rhombohedral Tl2NiPtO6 (space group R3) by r²SCAN+U => volume 12 Å³/atom
trigonal Mg2PbP2 (space group P-3m1) by r2SCAN meta-GGA => volume 23 Å³/atom